| Formula | Symmetry | Method | m_e* [m_e] |
|---|---|---|---|
| SnPt2S4Se2 | P3m1 | HSE06+D3(BJ) | 0.54 |